F at the asymmetric 52.2° grain boundary (3 -4 0)/(2 -11 10) (Σ75) in CsCl-type RuAl, lowest arrangement found, 3.0 solute atoms per nm² | GGA-PBEsol (remark: not checked against measurements; the solute changed the boundary's structure) | mean segregation energy per solute atom (segregated state minus most stable site in bulk RuAl) -3.69 eV